Calculated properties

Task: estimate the r²SCAN, harmonic result for AgCdBr3 (No. 161) (element: Ag).
Answer: RMS displacement of Ag along one axis at 298 K (r2SCAN) 0.198 Å